Simulation summary

compound, symmetry, system, theory, remark, result
monoclinic ZrO2, P2_1/c, "Ge at the Zr position, charge +1, spin 1/2, about C1 symmetry, nucleus: O with 3 Zr at 2.14 to 2.21 Å, with the most spin", r2SCAN on HSE06 geometries, -, quadrupole coupling eQVzz/h of ¹⁷O -10.7 MHz; net spin on the atom (in its Voronoi cell) 0.675 electrons
a-HfO2 with a surface OH coverage of 6.7 per nm², -, "tetrakis(tert-butoxo)hafnium adsorbed on a full inhibitor layer of aniline (bound by aniline + OH* → C6H6N* + H2O; 4.2 per nm²), less one molecule per cell,, slab cell with a surface area of 1.19 nm²", transition-state theory on optB88-vdW//r2SCAN+rVV10, not checked against measurements; crowded by its periodic images; one patch of a glass that a learned potential made; with estimated vibrations, Arrhenius activation energy of molecular desorption (250 °C) 1.40 eV; log10 of the rate constant of molecular desorption in s⁻¹ (150 °C) 4.1; log10 of the rate constant of molecular desorption in s⁻¹ (250 °C) 7.3; log10 of the rate constant of molecular desorption in s⁻¹ (350 °C) 9.5
rs-AlN with 12.5 cation% Zn and 12.5 cation% Ti, -, "fully relaxed, single Al36Zn6Ti6N48 SQS", DFT-LDA, not checked against measurements, lattice constant a 4.073 Å
amorphous ternary oxide containing gallium and zinc in a mole ratio of 1 to 1, -, "Zn atom (bonded to 4 O; 3.70 Å from the defect) at an O vacancy holding one H (charge +1; as H on metal; the missing O was bonded to 2 Ga and 1 Zn; nearest metals Zn at 1.9 Å, Ga at 2.1 Å, Ga at 2.2 Å, Ga at 3.2 Å and Zn at 3.2 Å)", HSE06 on r2SCAN geometries, such values missed their lab check; a learned potential made the glass, quadrupole coupling C_Q of ⁶⁷Zn 23.5 MHz
non-crystalline In–Ga–Zn oxide with [In]:[Ga]:[Zn] = 2:2:1, -, "In atom (bonded to 5 O at 2.09 to 2.24 Å), non-defective cell, melt-quench realization 4", LAK on r2SCAN geometries, "such values missed their lab check, which had only other elements; a learned potential made the glass", quadrupole coupling C_Q of ¹¹⁵In 246 MHz
amorphous InGaZnO4, -, "O atom (bonded to 2 In and 2 Ga; 3.37 Å from the defect) at an O vacancy (charge +2; the missing O was bonded to 2 In, 1 Ga and 1 Zn; nearest metals In at 2.3 Å, Zn at 2.4 Å, In at 2.5 Å, Ga at 2.8 Å and Zn at 3.3 Å)", r²SCAN, such values missed their lab check; a learned potential made the glass, quadrupole coupling C_Q of ¹⁷O -2.32 MHz; field-gradient asymmetry η 0.65
Os-Al compound Os2Al3, I4/mmm, 0.2 at.% Os-rich, PBEsol + dilute-defect thermodynamics, the same calculation in r2SCAN missed its lab check on diffusion in compounds; a lower path may exist; uses lower magnetic states in which it wasn't relaxed, "effective activation energy at 300 °C of diffusion by the Al antisite-vacancy pair, formation plus migration (along c) 7.91 eV; effective activation energy at 300 °C of diffusion by the Os antisite-vacancy pair, formation plus migration (along c) 4.09 eV; effective activation energy at 300 °C of diffusion by the divacancy, formation plus migration (along c) 7.44 eV; effective activation energy at 300 °C of diffusion by the Al interstitial, formation plus migration (along c) 7.62 eV; effective activation energy at 300 °C of diffusion by the Os interstitial, formation plus migration (along c) 6.61 eV"
amorphous ternary oxide containing gallium and zinc in a mole ratio of 5 to 1, -, "O atom (bonded to 1 Ga and 2 Zn; to 1 Ga and 3 Zn without the defect; 3.02 Å from the defect) at an O vacancy holding one H (charge +1; as H on metal; the missing O was bonded to 2 Ga and 2 Zn; nearest metals Ga at 1.9 Å, Zn at 2.0 Å, Zn at 2.3 Å, Ga at 2.4 Å and Ga at 3.2 Å)", HSE06 on r2SCAN geometries, such values missed their lab check; a learned potential made the glass, quadrupole coupling C_Q of ¹⁷O 4.60 MHz
gaseous SiF(SH), -, name: fluoro(sulfanyl)silicon, ωB97X-D3(BJ), -, Si-F distance 1.617 Å; Si-S distance 2.134 Å; F-Si-S angle 98 degrees
reaction Rh(chd)* + O* → Rh* + cyclo[CH(O)CHCH2CH2CHCH]* on Rh(211), -, "chd: 1,3-cyclohexadiene", r2SCAN+rVV10//rev-vdW-DF2, "the same calculation in rev-vdW-DF2 missed its lab check; the barrier may be too low, as DFT didn't follow the whole path; the slab's lower magnetic state isn't used", activation barrier from the separately adsorbed reactants 2.74 eV
orthorhombic Pca2_1 HfO2:Al (6.25% of cation sites) with compensating vacancies on 1.56% and additional uncompensated vacancies on 1.56% of the O sites, -, "at zero stress, single quasirandom Hf30Al2O62 supercell without domain walls, tensor axes: 1 long axis, 3 along P (P = 0 in fluorite)", HSE, not checked against measurements, "piezoelectric constant d33 -1.9 pm/V; piezoelectric constant d31 -5.6 pm/V; piezoelectric constant d32 -1.0 pm/V; piezoelectric constant d15 -7.5 pm/V; piezoelectric constant d24 8.7 pm/V; piezoelectric constant d33,f of a clamped film (along c) -3.44 pm/V"
hexagonal-phase La2O3(0001) hydroxylated to 10.0 OH groups/nm², -, "reaction OH* + aniline → NHPh* + H2O, slab cell with a surface area of 1.20 nm²", r2SCAN+rVV10, "the slab has a lower form; the surface has many forms, and lower ones may exist", "H-O distance at the transition state (a bond that the reaction forms) 1.12 Å; La-N distance at the transition state (a bond that the reaction forms) 2.87 Å; N-H distance at the transition state (a bond that the reaction breaks) 1.42 Å; La-O distance at the transition state (a bond that the reaction breaks, shorter of two) 2.58 Å; La-O distance at the transition state (a bond that the reaction breaks, longer of two) 2.79 Å; lower bound on the transition state's imaginary frequency 152 cm-1"
CHCHCHCHCHCHCHCH* → CHCHCHCHCHCHCCH* + H* on Cu(111), -, -, rev-vdW-DF2, -, C-H distance in the transition state (breaking bond) 1.73 Å; magnitude of the transition state's imaginary frequency (rigid slab) 1043 cm-1; net Bader charge on the adsorbate in the transition state -1.16 e; zero-point correction to the forward barrier -0.17 eV
Rh7B3, P63mc, -, RPBE//rev-vdW-DF2, not checked against measurements, formation energy -0.26 eV per atom
non-crystalline In–Ga–Zn oxide with [In]:[Ga]:[Zn] = 4:2:3, -, "O atom (bonded to 2 In, 1 Ga and 1 Zn; 3.23 Å from the defect) at interstitial H (charge +1; as a hydroxyl; nearest metals Zn at 2.3 Å, In at 2.6 Å, In at 2.6 Å, Zn at 2.6 Å and In at 3.0 Å)", LAK on r2SCAN geometries, such values missed their lab check; a learned potential made the glass; the structure isn't a minimum in HSE06; includes a lasting rearrangement of the glass, quadrupole coupling C_Q of ¹⁷O -3.51 MHz
non-crystalline In–Ga–Zn oxide with [In]:[Ga]:[Zn] = 1:3:2, -, "O atom (of a hydroxyl; neighbours Ga at 1.89 Å (which has 4 O), Zn at 2.10 Å (4 O); H at 0.970 Å; 0.97 Å from the defect) at interstitial H (charge +1; as a hydroxyl; nearest metals Ga at 2.3 Å, Zn at 2.4 Å, Ga at 3.3 Å, Zn at 3.3 Å and Zn at 3.4 Å)", r2SCAN ΔSCF, "a learned potential made the glass; without the cell's charged background, about 0.2 eV higher per unit of positive charge", core-level O 1s binding-energy shift (relative to its element's mean in the defect-free film) 1.80 eV
hexagonal ZnO (P63mc) in which Nb substitutes for 2.08% of the Zn (dopant concentration 8.8×10²⁰ cm⁻³), -, "periodic array of neutral dopants, at the undoped r2SCAN lattice, site symmetry m, no spin-orbit coupling", r²SCAN, "the same calculation in HSE06 missed its lab check; another form is close in energy, and other methods may prefer it", optical effective mass of the electrons 0.535 m_e; unscreened plasma energy 2.13 eV
"OH-terminated SiO2(101) (α-cristobalite, single silanols, 4.9 OH nm⁻²)", -, "etch step (*O)3Ti(OH) + HF(g) → (*O)3TiF + H2O(g) (HF replacing OH; Ti in place of the reacting Si atom), 1.63 nm² slab model", rev-vdW-DF2//r2SCAN+rVV10, "not checked against measurements; a lower adsorbed state, with the proton already passed, may exist", adsorption energy before reaction (negative if bound) -0.62 eV
gaseous Si(CF3)F2, -, name: difluoro(trifluoromethyl)silicon, ωB97X-D3(BJ), -, Si-C distance 1.951 Å; Si-F distance (center to ligand) 1.590 Å; C-Si-F angle 106 degrees; F-Si-F angle 108 degrees
otherwise hydrogen-terminated 4H-SiC(000-1) surface with steps one bilayer high, -, "reaction SiH3CH3(g) → SiH2CH3* + H* (dissociative adsorption) at two neighbouring atoms of a step's edge (bare Si and bare Si), lateral cell area of 2.62 nm²", ωB97M-V//r2SCAN+rVV10, r2SCAN+rVV10 missed its lab check on barriers; a barrierless path may exist; a spin crossing wasn't calculated; a structure isn't fully relaxed; its electronic state is in doubt, transition-state energy (relative to the separated reactants) -0.18 eV
gaseous Ir(PF3), -, name: (trifluorophosphine)iridium, CCSD(T)//ωB97X-D3(BJ), not checked against measurements, vertical ionization energy 8.68 eV; adiabatic ionization energy 8.40 eV
CH3CH(CH2)CH3 surface species on an Al3Ti(110) slab with aluminum termination, -, -, rev-vdW-DF2, -, net Bader charge on the adsorbate -0.72 e; work function change on adsorption (one adsorbate per 1.4 nm²) 0.02 eV; highest harmonic wavenumber of the adsorbate 3002 cm-1
Si(1 1 1), Fd-3m, "outermost Si atom, slab thickness 28.3 Å, interlayer spacing at the cut 2.36 Å, surface reconstruction in a 3.85 × 6.66 Å² cell", r²SCAN, -, Bader charge 0.19 e; shortest Si-Si distance 2.279 Å
Sr-doped antipolar orthorhombic Pbca HfO2 with 3.12% Sr on the cation sites and 1.56% charge-compensating O vacancies on the O sites, -, "-1% biaxial strain relative to the polar phase's (111) plane, lowest-energy orientation for this phase, one Hf31SrO63 SQS cell", GGA-PBEsol, not checked against measurements, energy relative to the polar Pca21 film -19.5 meV per formula unit